Simulation summary

We ran r2SCAN on largely disordered AlIr on amorphous HfO2 with 4.5 O/nm² between them (remark: a learned potential made the glass; this method failed its lab check) and found that its effective work function of the metal on the dielectric is 4.324 eV. We ran r2SCAN on Mo3Hf on amorphous ZrO2 (remark: a learned potential made the glass; this method failed a lab check: effective work function on HfO₂) and found that its effective work function of the metal on the dielectric is 3.921 eV. We ran r2SCAN on crystalline Nb3Mo on amorphous Al2O3 with 2 O/nm² between them (remark: a learned potential made the glass; this method failed its lab check) and found that its effective work function of the metal on the dielectric is 3.979 eV. When crystalline Zr₃WN₄ in contact with ZrO₂, with 7 O/nm² at the interface is calculated with r2SCAN (remark: a learned potential made the glass; this method failed its lab check), the effective work function of the metal on the dielectric is 4.159 eV. We ran r2SCAN on Fe₃Zn in contact with ZrO₂ (remark: a learned potential made the glass; this method failed a lab check: effective work function on HfO₂) and found that its effective work function of the metal on the dielectric is 4.123 eV. We ran r2SCAN on crystalline Mo₃Cd in contact with Al₂O₃, with 4.5 O/nm² at the interface (remark: a learned potential made the glass; this method failed its lab check) and found that its effective work function of the metal on the dielectric is 4.559 eV. When Zr₃Ir in contact with HfO₂ is calculated with r2SCAN (remark: a learned potential made the glass; this method failed a lab check: effective work function on HfO₂), the effective work function of the metal on the dielectric is 3.517 eV. When largely disordered Zr3Ru on amorphous HfSiO4 with 2 O/nm² between them is calculated with r2SCAN (remark: a learned potential made the glass; this method failed its lab check), the effective work function of the metal on the dielectric is 3.518 eV. When crystalline Ni₃Al in contact with ZrO₂, with 7 O/nm² at the interface is calculated with r2SCAN (remark: a learned potential made the glass; this method failed its lab check), the effective work function of the metal on the dielectric is 4.870 eV. When crystalline IrMo on amorphous HfSiO4 is calculated with r2SCAN (remark: a learned potential made the glass; this method failed its lab check), the effective work function of the metal on the dielectric is 4.734 eV. When Mg₃Ca in contact with HfO₂ is calculated with r2SCAN (remark: a learned potential made the glass; this method failed a lab check: effective work function on HfO₂), the effective work function of the metal on the dielectric is 3.269 eV. We ran r2SCAN on crystalline Zr3Nb on amorphous HfSiO4 (remark: a learned potential made the glass; this method failed its lab check) and found that its effective work function of the metal on the dielectric is 4.022 eV. When crystalline WZrC₂ in contact with HfO₂, with 7 O/nm² at the interface is calculated with r2SCAN (remark: a learned potential made the glass; this method failed its lab check), the effective work function of the metal on the dielectric is 4.014 eV. We ran r2SCAN on crystalline TiAlN₂ in contact with Al₂O₃ (remark: a learned potential made the glass; this method failed its lab check) and found that its effective work function of the metal on the dielectric is 3.127 eV. We ran r2SCAN on largely disordered RuSr on amorphous Al2O3 (remark: a learned potential made the glass; this method failed its lab check) and found that its effective work function of the metal on the dielectric is 3.364 eV. We ran r2SCAN on largely disordered PtTi in contact with HfSiO₄, with 2 O/nm² at the interface (remark: a learned potential made the glass; this method failed its lab check) and found that its effective work function of the metal on the dielectric is 4.344 eV.